Calculated properties

Task: estimate the DFT (r2SCAN) result for LaNiZr2N4 (Cmcm).
Answer: Fermi-level DOS projected onto La 5d orbitals (per eV per La atom) 0.078, Fermi-level DOS projected onto La 4f orbitals (per eV per La atom) 0.050, Fermi-level DOS projected onto Ni 3d orbitals (per eV per Ni atom) 0.97, Fermi-level DOS projected onto Zr 4d orbitals (per eV per Zr atom) 0.077 and Fermi-level DOS projected onto N 2p orbitals (per eV per N atom) 0.16

Q: What does DFT (r2SCAN) give for Ac3Ru2O10 (C2/m)?
A: The Fermi-level DOS projected onto Ac 6d orbitals (per eV per Ac atom) is 0.045, the Fermi-level DOS projected onto Ac 5f orbitals (per eV per Ac atom) is 0.018, the Fermi-level DOS projected onto Ru 4d orbitals (per eV per Ru atom) is 0.72 and the Fermi-level DOS projected onto O 2p orbitals (per eV per O atom) is 0.20.

Q: What does DFT (r2SCAN) give for SrPd6Ga4 (P-6m2)?
A: The Fermi-level DOS projected onto Sr 4d orbitals (per eV per Sr atom) is 0.46, the Fermi-level DOS projected onto Pd 4d orbitals (per eV per Pd atom) is 0.24, the Fermi-level DOS projected onto Ga 4s orbitals (per eV per Ga atom) is 0.063 and the Fermi-level DOS projected onto Ga 4p orbitals (per eV per Ga atom) is 0.41.

Task: estimate the DFT (r2SCAN) result for Mg5Pt4Ga (P4/mmm).
Answer: Fermi-level DOS projected onto Pt 5d orbitals (per eV per Pt atom) 0.26, Fermi-level DOS projected onto Ga 4s orbitals (per eV per Ga atom) 0.13 and Fermi-level DOS projected onto Ga 4p orbitals (per eV per Ga atom) 0.39

Q: What does DFT (r2SCAN) give for Sc2Mn2Ni15 (R-3m)?
A: The Fermi-level DOS projected onto Sc 3d orbitals (per eV per Sc atom) is 0.41, the Fermi-level DOS projected onto Mn 3d orbitals (per eV per Mn atom) is 0.33 and the Fermi-level DOS projected onto Ni 3d orbitals (per eV per Ni atom) is 0.87.

Q: What does DFT (r2SCAN) give for Co4PdPt5 (P4/mmm)?
A: The Fermi-level DOS projected onto Co 3d orbitals (per eV per Co atom) is 1.00, the Fermi-level DOS projected onto Pd 4d orbitals (per eV per Pd atom) is 0.58 and the Fermi-level DOS projected onto Pt 5d orbitals (per eV per Pt atom) is 0.36.

Task: estimate the r²SCAN+rVV10 result for Sr2SeBr2F (Ibam).
Answer: Fermi-level DOS projected onto Sr 4d orbitals (per eV per Sr atom) 0.043, Fermi-level DOS projected onto Se 4p orbitals (per eV per Se atom) 0.91, Fermi-level DOS projected onto Br 4p orbitals (per eV per Br atom) 0.008 and Fermi-level DOS projected onto F 2p orbitals (per eV per F atom) 0.002

Task: estimate the DFT (r2SCAN) result for Sc5HfAl6 (Immm).
Answer: Fermi-level DOS projected onto Sc 3d orbitals (per eV per Sc atom) 0.63, Fermi-level DOS projected onto Hf 5d orbitals (per eV per Hf atom) 0.87 and Fermi-level DOS projected onto Al 3p orbitals (per eV per Al atom) 0.096

Q: What does DFT (r2SCAN) give for V12AlSn2Sb (Pmmm)?
A: The Fermi-level DOS projected onto V 3d orbitals (per eV per V atom) is 1.33, the Fermi-level DOS projected onto Al 3p orbitals (per eV per Al atom) is 0.22, the Fermi-level DOS projected onto Sn 5s orbitals (per eV per Sn atom) is 0.011, the Fermi-level DOS projected onto Sn 5p orbitals (per eV per Sn atom) is 0.14, the Fermi-level DOS projected onto Sb 5s orbitals (per eV per Sb atom) is 0.012 and the Fermi-level DOS projected onto Sb 5p orbitals (per eV per Sb atom) is 0.079.

Q: What does DFT (r2SCAN) give for ScHf5 (P-62m)?
A: The Fermi-level DOS projected onto Sc 3d orbitals (per eV per Sc atom) is 0.41 and the Fermi-level DOS projected onto Hf 5d orbitals (per eV per Hf atom) is 0.55.

Q: What does DFT (r2SCAN) give for La4Zn3Ge (P4/mmm)?
A: The Fermi-level DOS projected onto La 5d orbitals (per eV per La atom) is 1.26, the Fermi-level DOS projected onto La 4f orbitals (per eV per La atom) is 0.14, the Fermi-level DOS projected onto Zn 3d orbitals (per eV per Zn atom) is 0.016, the Fermi-level DOS projected onto Ge 4s orbitals (per eV per Ge atom) is 0.036 and the Fermi-level DOS projected onto Ge 4p orbitals (per eV per Ge atom) is 0.50.

Q: What does DFT (r2SCAN) give for LaRhSe (P3m1)?
A: The Fermi-level DOS projected onto La 5d orbitals (per eV per La atom) is 0.11, the Fermi-level DOS projected onto La 4f orbitals (per eV per La atom) is 0.031, the Fermi-level DOS projected onto Rh 4d orbitals (per eV per Rh atom) is 0.065 and the Fermi-level DOS projected onto Se 4p orbitals (per eV per Se atom) is 0.053.